First-principles data

Crystal & System & Functional & Remark & ΔE of reaction with adsorbates at infinite separation [eV] \\
\hline
reaction Al(Me-amd)(C2H5)2* → Al(Me-amd)(C2H5)* + C2H5* on Al/Cu-terminated η2-CuAl(001) (axes b < c < a) & Me-amd: N,N'-dimethylacetamidinate & r2SCAN+rVV10//rev-vdW-DF2 & this method puts whole depositions too far uphill & -0.99 \\
CF$_3$CCHC(CF$_3$)O* → CF$_3$CCHC(CF$_2$)O* + F* step on the (101) face of Al/Cu-terminated θ-CuAl$_2$ & - & RPBE//rev-vdW-DF2 & not checked against measurements & -0.88 \\
dissociation of adsorbed CH$_3$CHC into adsorbed CH$_2$CHC and H on Ir(100) & - & r2SCAN+rVV10//rev-vdW-DF2 & not checked against measurements & -0.38 \\
dissociation of adsorbed SiCl$_3$CH$_3$ into adsorbed CH$_3$ and SiCl$_3$ on Ni/Si-terminated NiSi(010) (lattice parameters b < a < c) & - & rev-vdW-DF2 & not checked against measurements & -0.90 \\